Computed values

## AlAs, Pb-on-Al substitution, substitution level 1/27
r2SCAN+rVV10 results
remark: doubtful
total magnetic moment per cell: 0.250 μ_B
highest spin magnetic moment among all atomic sites: 0.026 μ_B

## Al3As2Sb (Pm), neutral As monovacancy (site 1 of 4), 48 atoms/cell
HSE06 results
remark: doubtful
total magnetic moment per cell: 1 μ_B